First-principles data

Formula & Space group & System & Theory & Remark & Result & measured \\
\hline
Mg$_{3}$ZnCd & Imm2 & under an applied pressure of 0.5 GPa & HSE06 hybrid DFT & - & calculated band gap 0.0 eV & - \\
α′-CoFe & - & (110) plane strained biaxially by +2.4% & r2SCAN+rVV10 & - & magnetic moment 2.4 Bohr magnetons per atom & unstrained CoFe (Pm-3m): saturation moment per atom 2.4 μB (nearly complete atomic order) \\
GeTiO$_{4}$ & Cc & with the lattice vectors of GeSiO$_{4}$ & DFT (PBEsol) & - & calculated smallest direct gap 4.298 eV & - \\
Co3Si2 & R-3m & - & r2SCAN meta-GGA & without LO-TO splitting & highest Γ-point phonon frequency 485 cm-1 & - \\
In$_{5}$AlP$_{4}$Sb$_{2}$ & P3m1 & +0.75% [1$\bar{1}$00] uniaxial strain & DFT (PBEsol) & - & ΔE vs. the undeformed cell 0.356 meV per atom; uniaxial stress σ (positive in tension) 0.546 GPa & - \\
Mg$_{5}$Ga & R32 & - & LAK & - & mean density of states in a window of roughly ±0.2 eV centred on E$_{F}$ 0.370 states/eV per atom & - \\
Sr$_{2}$Pd$_{2}$Au$_{2}$SiGe$_{3}$ & C2 & - & r2SCAN+SOC & - & mean density of states in a window of roughly ±0.4 eV centred on E$_{F}$ 0.421 states/eV per atom; mixing energy relative to SrPdAuSi$_{2}$ and SrPdAuGe$_{2}$ in the I$\bar{4}$m2 structure -3.771 meV per atom & - \\
Ag$_{2}$CdGeS$_{4}$ & I$\bar{4}$2m & -2% [100] uniaxial strain & DFT (PBEsol) & - & volume per atom 22 Å^3/atom & - \\